Computed values

Within DFT-r2SCAN, AgAu3Sn2Ti2Te8 in C2 is found to have a mean atomic volume of 32.9 A^3/atom. Zn4SSe2Te in R3m was studied in DFT-HSE06, where its mean atomic volume equals 23.7 A^3/atom.